{"compound": "tetragonal yttrium cobalt zinc germanide (Y2Co3ZnGe4)", "space_group": "P-4m2, no. 115", "method": "r²SCAN", "NN Co–Ge separation [Å]": 2.29, "NN Zn–Ge separation [Å]": 2.51, "NN Y–Ge separation [Å]": 3.07}
{"compound": "hexagonal La-Y-Cu compound La2YCu6", "space_group": "P6/mmm, no. 191", "method": "r²SCAN", "B0 [GPa]": 76}
{"compound": "hexagonal Cr-Fe-Ir compound CrFeIr", "space_group": "P-6m2, no. 187", "method": "r²SCAN", "CIELAB lightness L*": 82, "CIE 1976 a* coordinate": -2, "b* coordinate in CIELAB colour space": -1, "C* (CIELAB color)": 2}
{"compound": "HfPd9Sb2", "space_group": "P4/mmm", "system": "121Sb Mössbauer spectrum", "method": "r²SCAN", "Sb isomer shift relative to InSb [mm/s]": 0.80, "Sb quadrupole coupling constant [mm/s]": -1.47, "Vzz at the Sb nucleus [×10²¹ V/m²]": 3.35, "EFG asymmetry parameter η at the Sb site": 0.00}